Computed values

β-Si3N4 (P63/m), As on Si's site, charge -2, spin 1/2, about C1 symmetry, nucleus: N with 2 Si at 1.71 Å and 1 As at 1.91 Å, 1.91 Å from the atom with the most spin; DFT-HSE06 (remark: this charge is never the stable one); isotropic hyperfine parameter A_iso of ¹⁴N 0.97 MHz; nitrogen-14 anisotropic hyperfine parameter (A∥ − a)/2 2.44 MHz; ¹⁴N NQCC -3.01 MHz; EFG asymmetry (V_xx − V_yy)/V_zz 0.63; site spin magnetisation (Voronoi-cell integration) 0.048 electrons; PAW-sphere s spin population of the atom 0.001 electrons